Computed values

Compound	Symmetry	Method	Remark	Net magnetic moment [μB per atom]
Ti23Te10	No. 12	GGA-PBEsol	-	0.0
Pb3VO4(PO4)	R3m	r²SCAN+rVV10	-	0.0
Pt11Ge6	No. 115	GGA-PBEsol	-	0.0
Cs4Mg3As2S2	No. 3	HSE06+D3	-	0.0
Y2ThNi2	No. 58	r²SCAN	-	0.2
In2Mo5O10	No. 12	r²SCAN	the magnetic order is undecided	0.0
RbAlSi	No. 129	r²SCAN	-	0.0
Y3SiTe6	No. 12	r²SCAN+D4	-	0.0
Li2Mg22N7F25	No. 25	r²SCAN+rVV10	-	0.0
CaYAlGeO6	P21	r²SCAN	-	0.0
Cs7Mo3O13	No. 11	r²SCAN+U	the magnetic order is undecided	0.0
TaPtGa	F-43m	GGA-PBEsol	-	0.0